{"formula": "Nb4N3", "sg": "No. 139", "case": "interstitial oxygen (O(i)), ground-state site, O displaces host N from its site, 6-fold Nb coordination, ejected N off the lattice", "xc": "r²SCAN", "O vibrational energy ħω (lowest of three modes, frozen host lattice) [meV]": 42, "ħω_2 of O in the frozen host (ω1 ≤ ω2 ≤ ω3) [meV]": 45, "highest O vibrational frequency ħω in the rigid-lattice approximation [meV]": 52}